- barium copper arsenide (Ba₂CuAs₃) (No. 69): r2SCAN+rVV10 interband ε2 (3 eV) 9.7, interband ε2 (5 eV) 6.5